Relaxed structures from a DFT study of NO on S's site in free-standing monolayer 1T-SnS2

They can include metastable forms and reference structures, such as a clean host or a free molecule. Learned potentials proposed many of the starting structures, and made any amorphous part.

A slab (NOS71Sn36, charge +1), relaxed in r2SCAN+rVV10:
109
Lattice="21.931 0 0 -10.9655 18.9928 0 0 0 19" pbc="T T F"
S 3.822 4.317 7.511
S 1.784 1.06 7.694
S 5.488 1.052 7.709
S -0.021 4.182 7.699
S 7.366 4.231 7.709
S 18.237 4.23 7.74
S 1.825 7.39 7.711
S 5.519 7.427 7.706
S 10.954 16.846 7.729
S 16.427 1.05 7.783
S 20.072 1.04 7.768
S 9.141 1.053 7.764
S 12.785 1.052 7.786
S 10.984 4.223 7.771
S 14.615 4.22 7.784
S -1.841 7.372 7.759
S 9.165 7.399 7.751
S 12.803 7.389 7.782
S 16.447 7.384 7.787
S -3.66 10.544 7.788
S -0.012 10.546 7.769
S 3.653 10.554 7.757
S 7.322 10.564 7.759
S 10.975 10.555 7.774
S 14.624 10.551 7.787
S -5.489 13.715 7.784
S -1.838 13.711 7.786
S 1.815 13.712 7.779
S 5.474 13.713 7.775
S 9.134 13.713 7.769
S 12.793 13.715 7.775
S -7.327 16.879 7.751
S -3.664 16.875 7.768
S -0.011 16.877 7.782
S 3.64 16.876 7.783
S 7.293 16.87 7.775
Sn 2.045 3.292 8.798
Sn 5.549 3.172 9.134
Sn 3.694 6.386 9.133
Sn 3.657 0.001 9.177
Sn 9.158 3.168 9.223
Sn 20.001 3.177 9.163
Sn 0.002 6.332 9.183
Sn 7.336 6.346 9.186
Sn 10.975 6.335 9.24
Sn 18.266 6.334 9.246
Sn -1.828 9.493 9.243
Sn 1.826 9.502 9.214
Sn 5.495 9.513 9.214
Sn 9.146 9.503 9.232
Sn -0.007 12.659 9.248
Sn 3.646 12.659 9.238
Sn 7.304 12.657 9.238
Sn 10.965 12.659 9.24
Sn -5.486 15.828 9.238
Sn -1.834 15.822 9.249
Sn 5.461 15.814 9.246
Sn 9.108 15.8 9.237
Sn 12.791 15.817 9.234
Sn 10.925 18.898 9.155
Sn -3.651 18.988 9.216
Sn -0.007 18.986 9.247
Sn 7.27 18.97 9.245
Sn 12.786 3.162 9.253
Sn 16.41 3.154 9.25
Sn 14.618 6.332 9.254
Sn 12.796 9.498 9.25
Sn 16.446 9.496 9.257
Sn -3.659 12.659 9.256
Sn 14.619 12.66 9.251
Sn 1.814 15.819 9.251
Sn 3.633 18.981 9.254
N -0.356 1.901 10.39
S 3.567 2.184 10.52
S 1.85 5.163 10.522
S 5.466 5.267 10.599
S 7.283 2.123 10.665
S 10.949 2.109 10.712
S 14.606 2.103 10.725
S 18.256 2.092 10.705
S -1.783 5.232 10.67
S 9.126 5.278 10.683
S 12.792 5.274 10.717
S 16.46 5.262 10.712
S -3.64 8.424 10.716
S 0.02 8.404 10.68
S 3.654 8.413 10.662
S 7.306 8.432 10.678
S 10.963 8.442 10.707
S 14.624 8.439 10.722
S -5.484 11.608 10.723
S -1.826 11.594 10.716
S 1.825 11.588 10.702
S 5.476 11.594 10.701
S 9.135 11.609 10.704
S 12.79 11.614 10.715
S -7.32 14.794 10.708
S -3.667 14.78 10.715
S -0.01 14.765 10.718
S 3.643 14.76 10.714
S 7.298 14.761 10.712
S 10.959 14.789 10.699
S -1.847 17.943 10.706
S 1.811 17.93 10.72
S 5.465 17.924 10.718
S 9.114 17.926 10.698
S -9.154 17.996 10.661
S -5.508 17.972 10.676
O -0.002 2.102 11.489

A slab (NOS71Sn36, charge +2, net moment 1 μB), relaxed in HSE06:
109
Lattice="21.9573 0 0 -10.9787 19.0156 0 0 0 19" pbc="T T F"
S 1.032 5.328 7.422
S 1.776 7.126 8.144
S 1.837 1.107 8.282
S 20.046 1.098 8.346
S 10.969 16.903 8.336
S 5.513 1.043 8.446
S 3.71 4.14 8.376
S 5.495 7.391 8.391
S 9.164 7.387 8.439
S 7.312 10.57 8.422
S 10.99 10.554 8.435
S 9.145 13.729 8.412
S 12.819 13.726 8.422
S -7.313 16.903 8.413
S 7.295 16.891 8.415
S 9.152 1.044 8.508
S 12.805 1.049 8.517
S 16.452 1.064 8.484
S 7.331 4.201 8.46
S 10.996 4.213 8.489
S 14.671 4.218 8.498
S 18.4 4.204 8.515
S 12.831 7.383 8.474
S 16.509 7.374 8.51
S -3.62 10.531 8.542
S 14.665 10.548 8.481
S -5.472 13.717 8.491
S -1.82 13.706 8.546
S 5.47 13.726 8.469
S -3.65 16.887 8.498
S -0.004 16.89 8.537
S 3.638 16.897 8.506
S -1.756 7.33 8.596
S 0.06 10.506 8.631
S 3.566 10.548 8.553
S 1.809 13.71 8.57
N 0.373 4.623 8.671
Sn -0.01 0.076 9.667
Sn 1.761 3.13 9.788
Sn 3.732 6.23 9.778
Sn 9.166 15.861 9.833
Sn 12.789 15.869 9.83
Sn -7.319 19.012 9.838
Sn 5.503 3.129 9.909
Sn 16.459 3.147 9.95
Sn 9.156 3.163 9.94
Sn 7.35 6.323 9.873
Sn 10.991 6.333 9.919
Sn 14.64 6.331 9.941
Sn 5.506 9.507 9.854
Sn 9.158 9.507 9.877
Sn 12.811 9.506 9.91
Sn 7.338 12.684 9.888
Sn 10.984 12.681 9.864
Sn 14.628 12.682 9.913
Sn -5.5 15.845 9.925
Sn 5.49 15.846 9.92
Sn -3.661 19.001 9.948
Sn 7.288 18.965 9.871
Sn 10.971 0 9.978
Sn 20.065 3.007 9.994
Sn 12.809 3.163 9.956
Sn 18.292 6.305 9.967
Sn -1.84 9.499 10.025
Sn 16.464 9.497 9.961
Sn -3.673 12.676 9.983
Sn -0.028 12.727 10.042
Sn 3.691 12.725 9.977
Sn -1.845 15.856 9.986
Sn 1.823 15.861 9.994
Sn 3.644 19.007 9.962
Sn -0.025 6.281 10.117
Sn 1.83 9.731 10.225
O -0.029 2.243 10.44
S -9.235 18.082 11.221
S 9.218 18.059 11.239
S 3.54 2.106 11.284
S 1.89 5.202 11.304
S 5.476 5.279 11.317
S 3.595 8.323 11.254
S 7.291 8.44 11.316
S 9.152 11.622 11.326
S 12.796 11.63 11.347
S -7.363 14.828 11.337
S 7.352 14.814 11.328
S 10.977 14.827 11.295
S 18.319 2.03 11.418
S 7.287 2.111 11.39
S 10.973 2.119 11.413
S 14.656 2.105 11.411
S -1.749 5.084 11.417
S 16.501 5.243 11.405
S 9.143 5.289 11.366
S 12.82 5.279 11.391
S -3.633 8.392 11.44
S 14.643 8.437 11.39
S 10.97 8.453 11.353
S -5.5 11.612 11.402
S 5.498 11.591 11.357
S -3.682 14.793 11.414
S 3.686 14.809 11.422
S 5.509 17.949 11.376
S -5.537 17.972 11.355
S -1.85 17.967 11.426
S 1.831 17.967 11.435
S 0.052 8.402 11.467
S -1.826 11.606 11.464
S -0.013 14.819 11.466
S 1.848 11.744 11.578

A slab (NOS71Sn36, charge +1), relaxed in HSE06:
109
Lattice="21.9573 0 0 -10.9787 19.0156 0 0 0 19" pbc="T T F"
S 1.981 7.493 7.647
S 1.888 1.017 7.67
S -0.08 4.24 7.749
S 20.056 1.019 7.765
S 5.521 1.056 7.84
S 3.662 4.221 7.785
S -7.301 16.878 7.822
S 10.975 16.877 7.791
S 9.17 1.059 7.933
S 7.335 4.224 7.897
S -1.88 7.371 7.858
S 5.53 7.397 7.856
S 9.166 7.388 7.922
S 16.433 7.391 7.932
S -3.671 10.561 7.891
S 0.001 10.563 7.876
S 3.688 10.595 7.871
S 7.332 10.565 7.898
S 10.98 10.552 7.907
S 14.626 10.558 7.905
S -5.484 13.726 7.883
S -1.823 13.734 7.906
S 1.836 13.737 7.924
S 5.492 13.736 7.915
S 9.146 13.725 7.881
S 12.807 13.72 7.863
S -3.641 16.902 7.893
S 0.012 16.911 7.941
S 3.659 16.913 7.949
S 7.299 16.887 7.884
S 12.823 1.067 7.984
S 16.455 1.086 7.976
S 11.001 4.219 7.968
S 14.675 4.22 8.025
S 12.811 7.38 7.955
S 18.359 4.231 8.081
Sn 0.197 6.444 8.892
Sn 0.031 0.046 9.14
Sn 1.758 3.081 9.14
Sn 3.697 6.301 9.237
Sn -7.312 19.006 9.227
Sn 7.321 -0.002 9.346
Sn -1.713 2.98 9.307
Sn 5.466 3.157 9.287
Sn 7.326 6.33 9.345
Sn -1.838 9.523 9.321
Sn 1.862 9.549 9.279
Sn 5.504 9.505 9.326
Sn -7.33 12.698 9.334
Sn -3.661 12.688 9.345
Sn 10.979 12.683 9.332
Sn -5.489 15.85 9.319
Sn -9.156 15.863 9.271
Sn 9.168 15.859 9.303
Sn 7.312 18.973 9.337
Sn 10.98 -0.001 9.409
Sn 9.142 3.164 9.385
Sn 12.811 3.163 9.448
Sn 10.967 6.334 9.403
Sn 14.6 6.337 9.437
Sn 18.206 6.387 9.364
Sn 9.15 9.508 9.363
Sn 12.795 9.514 9.376
Sn 16.441 9.545 9.361
Sn 0.001 12.69 9.356
Sn 3.672 12.686 9.366
Sn 7.33 12.681 9.355
Sn 1.832 15.848 9.392
Sn 5.492 15.835 9.376
Sn -1.828 15.852 9.367
Sn 3.661 19.008 9.429
Sn 16.496 3.15 9.496
O 0.065 2.028 9.927
S 1.679 5.239 10.556
S -0.009 8.298 10.64
S 3.542 2.116 10.669
S 3.613 8.393 10.711
S -9.183 18.041 10.663
S 9.236 18.027 10.702
S 18.4 2.026 10.838
S 7.262 2.113 10.791
S 5.434 5.262 10.753
S 9.116 5.278 10.834
S 7.296 8.44 10.798
S -3.662 8.514 10.806
S 10.968 8.459 10.833
S 14.643 8.47 10.837
S -5.498 11.65 10.798
S -1.817 11.603 10.791
S 1.822 11.581 10.793
S 5.488 11.6 10.8
S 9.154 11.628 10.801
S 12.808 11.641 10.798
S -7.34 14.829 10.759
S -3.67 14.792 10.796
S -0.004 14.78 10.825
S 3.663 14.772 10.833
S 7.352 14.807 10.795
S 10.993 14.819 10.754
S 5.516 17.936 10.837
S -5.524 17.975 10.75
S -1.849 17.956 10.827
S 10.958 2.108 10.867
S 14.654 2.095 10.909
S 12.786 5.286 10.887
S 16.458 5.29 10.916
S 1.828 17.947 10.863
N -1.489 4.265 11.059
S -2.219 5.559 11.353

A slab (NOS71Sn36, charge +1, net moment 2 μB), relaxed in HSE06:
109
Lattice="21.9573 0 0 -10.9787 19.0156 0 0 0 19" pbc="T T F"
S 1.815 1.067 7.628
S 20.145 1.068 7.627
S 0.001 4.207 7.633
S 3.717 4.258 7.596
S 18.241 4.259 7.597
S 10.981 16.838 7.586
S 5.493 1.057 7.678
S 9.15 1.056 7.708
S 12.807 1.056 7.706
S 16.466 1.059 7.675
S 7.335 4.226 7.682
S 10.979 4.224 7.699
S 14.624 4.228 7.683
S -1.831 7.396 7.681
S 1.831 7.395 7.678
S 5.499 7.405 7.679
S 9.153 7.395 7.688
S 12.806 7.395 7.69
S 16.46 7.406 7.684
S -3.659 10.565 7.708
S -0.001 10.564 7.707
S 3.659 10.564 7.701
S 7.319 10.562 7.688
S 10.98 10.558 7.684
S 14.64 10.563 7.695
S -5.486 13.733 7.705
S -1.829 13.734 7.717
S 1.828 13.734 7.713
S 5.487 13.732 7.696
S 9.144 13.719 7.669
S 12.817 13.719 7.673
S -7.316 16.902 7.674
S -3.657 16.903 7.708
S -0.001 16.902 7.716
S 3.657 16.903 7.701
S 7.319 16.902 7.667
Sn 1.92 3.221 8.958
Sn 20.038 3.221 8.958
Sn 10.98 18.912 8.951
Sn 5.515 3.171 9.116
Sn 16.443 3.171 9.115
Sn 7.328 6.343 9.134
Sn 10.979 6.34 9.146
Sn 14.63 6.343 9.137
Sn -3.673 6.359 9.118
Sn 0.001 6.354 9.118
Sn 3.675 6.359 9.115
Sn 1.831 9.516 9.15
Sn 5.494 9.513 9.143
Sn 9.151 9.507 9.139
Sn 12.808 9.507 9.143
Sn -7.316 12.671 9.145
Sn 7.317 12.671 9.137
Sn 10.979 12.667 9.124
Sn -9.137 15.823 9.107
Sn -5.482 15.842 9.15
Sn 5.483 15.842 9.141
Sn 9.138 15.823 9.103
Sn -7.304 19.007 9.114
Sn 3.653 19.011 9.148
Sn 7.306 19.007 9.109
Sn 9.156 3.17 9.152
Sn 12.802 3.17 9.151
Sn -5.493 9.513 9.151
Sn -1.829 9.516 9.153
Sn -3.657 12.678 9.164
Sn 0.001 12.68 9.167
Sn 3.658 12.678 9.156
Sn -1.827 15.845 9.169
Sn 1.828 15.845 9.165
Sn -3.652 19.011 9.153
Sn 0.001 19.013 9.164
N 0.001 2.111 10.224
S 3.596 2.128 10.523
S 18.362 2.127 10.521
S -1.812 5.218 10.525
S 1.814 5.218 10.524
S -9.196 18.004 10.517
S 9.195 18.004 10.514
S 7.3 2.115 10.595
S 10.979 2.114 10.609
S 14.658 2.113 10.593
S 5.472 5.272 10.566
S 9.143 5.283 10.596
S 12.815 5.282 10.597
S 16.486 5.271 10.568
S -3.652 8.434 10.596
S 0.002 8.431 10.594
S 3.654 8.435 10.59
S 7.317 8.448 10.59
S 14.641 8.447 10.595
S 10.978 8.453 10.593
S -5.492 11.62 10.607
S -1.829 11.614 10.614
S 1.833 11.615 10.61
S 5.493 11.621 10.598
S 9.152 11.627 10.585
S 12.804 11.627 10.589
S -7.332 14.805 10.588
S -3.666 14.793 10.614
S 0.002 14.79 10.62
S 3.668 14.793 10.606
S 7.332 14.805 10.581
S 10.978 14.81 10.555
S -5.508 17.969 10.592
S -1.835 17.962 10.615
S 1.837 17.961 10.612
S 5.509 17.967 10.585
O 0.001 2.108 11.414

A slab (NOS71Sn36, charge +1), relaxed in HSE06:
109
Lattice="21.9573 0 0 -10.9787 19.0156 0 0 0 19" pbc="T T F"
S 0.035 5.082 7.602
N 0.775 3.775 7.742
S 1.917 0.912 8.179
S 3.755 4.204 8.191
S 20.033 1.07 8.271
S 5.532 7.417 8.296
S 1.847 7.485 8.255
S 10.973 16.868 8.316
S 5.522 1.02 8.366
S 9.159 1.043 8.434
S 12.809 1.052 8.439
S 16.458 1.062 8.41
S 7.364 4.214 8.354
S 11.002 4.221 8.418
S 14.664 4.225 8.416
S 18.407 4.19 8.404
S 9.176 7.398 8.387
S 12.821 7.398 8.432
S 16.469 7.394 8.439
S -1.909 7.502 8.396
S -0.028 10.588 8.44
S 3.668 10.603 8.369
S 7.337 10.574 8.383
S 10.996 10.562 8.425
S 1.816 13.742 8.443
S 5.491 13.735 8.403
S 9.157 13.722 8.396
S 12.819 13.723 8.44
S -7.295 16.848 8.41
S 3.649 16.904 8.427
S 7.303 16.876 8.362
S -3.684 10.596 8.488
S 14.647 10.566 8.476
S -5.491 13.727 8.494
S -1.847 13.735 8.491
S -3.66 16.883 8.469
S -0.01 16.899 8.464
Sn 1.833 3.05 9.515
Sn 0.002 0.07 9.601
Sn 3.672 6.313 9.633
Sn 5.493 3.162 9.753
Sn -3.65 6.327 9.84
Sn 7.325 6.334 9.792
Sn -0.003 6.476 9.795
Sn 5.499 9.503 9.796
Sn 9.153 9.505 9.848
Sn 1.853 9.556 9.811
Sn 7.329 12.677 9.85
Sn 9.165 15.853 9.808
Sn 12.79 15.866 9.846
Sn -7.307 18.983 9.791
Sn 7.29 18.951 9.801
Sn 10.974 0 9.902
Sn 20.05 2.981 9.935
Sn 9.151 3.169 9.857
Sn 12.809 3.166 9.877
Sn 16.458 3.157 9.854
Sn 10.982 6.337 9.863
Sn 14.639 6.338 9.876
Sn 12.807 9.507 9.897
Sn 16.462 9.507 9.93
Sn -1.858 9.557 9.915
Sn -0.001 12.695 9.913
Sn 3.669 12.686 9.862
Sn 10.979 12.678 9.871
Sn 14.627 12.684 9.934
Sn -5.495 15.841 9.928
Sn 1.826 15.848 9.898
Sn 5.483 15.828 9.855
Sn -1.835 15.851 9.933
Sn -3.659 19.013 9.882
Sn 3.645 19.004 9.883
Sn -3.676 12.692 9.96
O -0.009 2.22 10.26
S 1.761 5.142 10.965
S 3.54 2.134 11.142
S -1.704 5.147 11.181
S 5.432 5.28 11.179
S 3.637 8.376 11.183
S -9.239 18.081 11.202
S 9.217 18.07 11.185
S 7.269 2.136 11.285
S 10.975 2.122 11.333
S 14.663 2.109 11.326
S 16.523 5.245 11.3
S 9.129 5.285 11.291
S 12.823 5.273 11.323
S 0.027 8.446 11.3
S 7.299 8.433 11.262
S 10.968 8.442 11.322
S 1.847 11.605 11.32
S 5.493 11.599 11.286
S 9.143 11.619 11.309
S 3.672 14.784 11.327
S 7.343 14.818 11.287
S 10.965 14.826 11.297
S 5.505 17.947 11.303
S -5.524 17.989 11.326
S 1.836 17.961 11.35
S 18.31 2.031 11.352
S -3.635 8.4 11.351
S 14.642 8.427 11.355
S -5.501 11.614 11.397
S -1.819 11.623 11.389
S 12.789 11.622 11.355
S -7.362 14.83 11.358
S -3.668 14.804 11.398
S 0.009 14.794 11.372
S -1.84 17.976 11.362

A slab (NOS71Sn36, charge +1), relaxed in HSE06:
109
Lattice="21.9573 0 0 -10.9787 19.0156 0 0 0 19" pbc="T T F"
S 18.136 4.32 7.497
S 9.15 1.056 7.749
S 12.802 1.057 7.73
S 16.463 1.057 7.689
S 20.177 1.063 7.697
S 0.019 4.181 7.697
S 3.687 4.235 7.718
S 7.318 4.227 7.749
S 10.957 4.232 7.734
S 14.582 4.24 7.681
S -1.832 7.4 7.69
S 1.834 7.38 7.737
S 9.134 7.402 7.747
S 12.779 7.412 7.72
S 16.428 7.437 7.682
S -3.663 10.569 7.73
S 0.007 10.56 7.74
S 10.965 10.573 7.746
S 14.622 10.58 7.734
S -5.488 13.733 7.749
S -1.823 13.73 7.748
S 12.807 13.734 7.748
S 0.006 16.899 7.748
S 3.667 16.899 7.739
S 7.334 16.907 7.735
S 10.985 16.875 7.717
S 1.842 1.05 7.764
S 5.498 1.051 7.757
S 5.485 7.397 7.753
S 3.659 10.559 7.757
S 7.312 10.568 7.756
S 1.836 13.73 7.753
S 5.493 13.736 7.756
S 9.145 13.736 7.752
S -7.31 16.898 7.756
S -3.652 16.899 7.753
Sn 19.909 3.296 8.788
Sn 18.29 0.006 9.15
Sn 1.925 3.182 9.14
Sn 16.395 3.179 9.098
Sn 14.606 6.357 9.144
Sn 18.253 6.397 9.098
Sn 11.015 18.927 9.14
Sn 14.628 -0.002 9.17
Sn 5.523 3.161 9.205
Sn 9.151 3.169 9.199
Sn 12.782 3.175 9.172
Sn -0.009 6.343 9.151
Sn 3.666 6.345 9.201
Sn 7.318 6.343 9.204
Sn 10.964 6.346 9.189
Sn -1.833 9.518 9.172
Sn 1.826 9.508 9.199
Sn 5.487 9.511 9.209
Sn 9.141 9.513 9.204
Sn 12.794 9.517 9.189
Sn 16.45 9.528 9.173
Sn -7.318 12.675 9.199
Sn -3.655 12.677 9.194
Sn 0.003 12.677 9.201
Sn 3.659 12.678 9.208
Sn 7.316 12.677 9.208
Sn 10.974 12.676 9.202
Sn -9.125 15.821 9.203
Sn -5.473 15.836 9.205
Sn -1.821 15.841 9.202
Sn 1.831 15.844 9.2
Sn 5.487 15.85 9.197
Sn 9.147 15.838 9.199
Sn -7.283 18.995 9.216
Sn -3.642 19.007 9.205
Sn 0.002 19.012 9.194
N 0.348 1.912 10.382
S 18.368 2.191 10.479
S -1.863 5.182 10.48
S 16.476 5.278 10.546
S 10.988 2.115 10.644
S 14.653 2.127 10.606
S 1.784 5.239 10.619
S 5.476 5.274 10.649
S 9.145 5.283 10.649
S 12.812 5.287 10.62
S -3.665 8.431 10.607
S -0.023 8.421 10.625
S 14.636 8.446 10.62
S 10.975 8.454 10.645
S -5.487 11.612 10.644
S -1.831 11.607 10.642
S 12.806 11.624 10.649
S 10.979 14.806 10.648
S 1.842 17.967 10.641
S 5.504 17.994 10.623
S 9.163 18.019 10.617
S 3.679 2.106 10.651
S 7.332 2.108 10.659
S 3.64 8.438 10.655
S 7.311 8.451 10.658
S 1.824 11.612 10.654
S 5.484 11.624 10.66
S 9.145 11.628 10.657
S -7.309 14.781 10.658
S -3.65 14.781 10.654
S 0.006 14.787 10.653
S 3.664 14.8 10.653
S 7.322 14.814 10.653
S -9.133 17.946 10.651
S -5.471 17.949 10.664
S -1.817 17.955 10.654
O 0.041 2.089 11.503

A slab (NOS71Sn36, charge -1), relaxed in r2SCAN+rVV10:
109
Lattice="21.931 0 0 -10.9655 18.9928 0 0 0 19" pbc="T T F"
S 0.14 4.198 7.626
S 1.946 0.976 7.66
S 5.57 1.025 7.829
S 20.07 1.046 7.764
S 3.746 4.196 7.779
S -7.262 16.827 7.841
S 10.972 16.867 7.822
S 9.191 1.037 7.93
S 7.365 4.21 7.884
S 1.832 7.385 7.905
S 5.497 7.391 7.907
S 9.142 7.394 7.935
S -5.459 13.692 7.945
S 9.126 13.728 7.934
S 12.792 13.712 7.911
S -3.605 16.848 7.919
S 7.302 16.908 7.941
S 12.82 1.054 7.984
S 16.449 1.104 7.989
S 10.989 4.213 7.952
S 14.626 4.228 8.009
S 12.781 7.398 7.981
S -3.653 10.535 8.026
S -0.028 10.508 8.035
S 3.631 10.538 7.991
S 7.297 10.56 7.958
S 10.955 10.559 7.954
S 14.61 10.556 7.983
S -1.807 13.686 7.99
S 1.83 13.695 8.004
S 5.474 13.721 7.983
S 0.033 16.863 7.974
S 3.668 16.889 7.99
S 18.276 4.304 8.061
S -1.903 7.34 8.097
S 16.431 7.396 8.068
Sn 1.813 3.076 9.133
Sn 0.057 0.097 9.164
Sn -1.607 3.13 9.213
Sn -7.27 18.973 9.232
Sn 5.491 3.147 9.291
Sn 0.046 6.185 9.299
Sn 3.668 6.262 9.319
Sn -9.14 15.865 9.319
Sn 18.319 0.066 9.391
Sn 9.152 3.158 9.387
Sn 12.816 3.173 9.449
Sn 7.31 6.313 9.37
Sn 10.943 6.328 9.418
Sn 5.467 9.476 9.418
Sn 9.121 9.503 9.415
Sn 12.77 9.513 9.445
Sn -7.324 12.691 9.41
Sn 7.311 12.678 9.424
Sn 10.956 12.688 9.395
Sn -5.463 15.815 9.368
Sn -1.805 15.807 9.427
Sn 5.504 15.848 9.44
Sn 9.162 15.884 9.359
Sn -3.625 18.976 9.357
Sn 0.029 18.986 9.43
Sn 14.654 0.019 9.457
Sn 16.51 3.212 9.497
Sn 14.566 6.335 9.486
Sn -1.847 9.435 9.538
Sn 1.8 9.424 9.469
Sn 16.415 9.534 9.498
Sn -3.65 12.64 9.454
Sn 0.003 12.624 9.477
Sn 3.654 12.639 9.461
Sn 1.848 15.818 9.457
Sn 18.166 6.37 9.614
O 0.131 2.042 9.952
N -1.12 4.795 10.423
S 3.602 2.068 10.683
S 1.917 5.107 10.719
S -9.147 18.028 10.703
S 7.29 2.096 10.81
S 18.464 2.162 10.835
S 5.502 5.232 10.798
S -7.336 14.834 10.83
S 10.978 14.825 10.823
S -5.486 17.942 10.787
S 9.26 18.047 10.76
S 10.963 2.107 10.887
S 14.65 2.11 10.926
S 9.112 5.267 10.86
S 12.711 5.285 10.92
S -0.001 8.287 10.904
S 3.667 8.361 10.862
S 7.301 8.422 10.864
S 10.928 8.453 10.888
S 14.551 8.478 10.94
S -1.824 11.6 10.95
S 1.834 11.563 10.931
S 5.496 11.595 10.9
S 9.136 11.627 10.877
S -5.537 11.68 10.919
S 12.764 11.651 10.88
S -3.657 14.778 10.881
S 0.012 14.765 10.916
S 3.679 14.769 10.915
S 7.356 14.814 10.872
S -1.823 17.933 10.87
S 1.847 17.935 10.911
S 5.541 17.965 10.893
S 16.252 5.27 11.013
S -3.755 8.588 11.023
S -2.293 5.427 11.374

A slab (NOS71Sn36, charge -1), relaxed in r2SCAN+rVV10:
109
Lattice="21.931 0 0 -10.9655 18.9928 0 0 0 19" pbc="T T F"
S 0.003 4.905 7.632
S 1.874 0.863 8.231
S 20.058 0.862 8.229
S 3.581 4.184 8.223
S 18.349 4.184 8.222
S -1.931 7.61 8.212
S 1.932 7.61 8.211
S 5.479 1.012 8.338
S 16.451 1.013 8.335
S 7.295 4.205 8.327
S 14.636 4.206 8.326
S 5.493 7.4 8.316
S 16.438 7.4 8.318
S 9.135 1.043 8.385
S 12.795 1.043 8.383
N 0 3.485 8.447
S 10.965 4.207 8.369
S 9.14 7.377 8.372
S 12.791 7.378 8.373
S 7.312 10.55 8.41
S 10.966 10.534 8.416
S -3.69 10.642 8.386
S -0.001 10.647 8.366
S 3.69 10.642 8.384
S 14.619 10.55 8.413
S -5.493 13.721 8.439
S 5.493 13.721 8.434
S 9.137 13.679 8.434
S 12.795 13.679 8.436
S -1.839 13.753 8.429
S 1.838 13.753 8.427
S -7.299 16.805 8.398
S 7.298 16.805 8.394
S 10.966 16.793 8.381
S -3.663 16.875 8.42
S -0.001 16.892 8.421
S 3.662 16.875 8.416
Sn 0 6.47 9.553
Sn -1.661 2.988 9.656
Sn 1.66 2.988 9.657
Sn 5.378 3.164 9.727
Sn 16.551 3.164 9.725
Sn -3.585 6.303 9.669
Sn 3.585 6.303 9.669
Sn -0.001 0 9.754
Sn 14.644 0.011 9.847
Sn 9.107 3.162 9.823
Sn 12.823 3.162 9.822
Sn 7.273 6.31 9.795
Sn 10.965 6.311 9.831
Sn 14.658 6.31 9.796
Sn -5.465 9.479 9.844
Sn -1.85 9.548 9.802
Sn 1.85 9.548 9.801
Sn 5.465 9.479 9.841
Sn -7.337 18.951 9.798
Sn 7.336 18.951 9.794
Sn 7.286 0.011 9.851
Sn 10.965 0.014 9.867
Sn 9.13 9.468 9.864
Sn 12.801 9.468 9.865
Sn 7.311 12.644 9.901
Sn 10.965 12.633 9.899
Sn 14.619 12.644 9.905
Sn -3.67 12.68 9.899
Sn 0 12.691 9.872
Sn 3.67 12.68 9.895
Sn -5.496 15.82 9.898
Sn -1.834 15.847 9.891
Sn 1.834 15.847 9.889
Sn 5.496 15.82 9.893
Sn 9.15 15.808 9.881
Sn 12.78 15.808 9.884
O -0.001 1.909 10.584
S -1.711 5.217 11.011
S 1.711 5.218 11.012
S 3.513 2.103 11.195
S 18.416 2.102 11.192
S 5.398 5.259 11.197
S 16.533 5.257 11.197
S -3.635 8.391 11.247
S 0 8.415 11.188
S 3.635 8.392 11.246
S 7.231 2.136 11.261
S 10.965 2.129 11.3
S 14.699 2.135 11.259
S 9.11 5.264 11.281
S 12.821 5.263 11.28
S 7.291 8.401 11.299
S 10.965 8.403 11.32
S 14.64 8.4 11.301
S -1.825 11.611 11.333
S 1.826 11.612 11.332
S -9.177 17.955 11.29
S -5.513 17.955 11.32
S -1.841 17.966 11.337
S 1.842 17.966 11.334
S 5.512 17.955 11.315
S 9.175 17.955 11.288
S -5.485 11.581 11.355
S 5.485 11.582 11.352
S 9.137 11.565 11.356
S 12.793 11.565 11.358
S 10.964 14.741 11.361
S -7.326 14.763 11.368
S -3.661 14.786 11.368
S 0.001 14.793 11.355
S 3.662 14.786 11.364
S 7.325 14.763 11.364
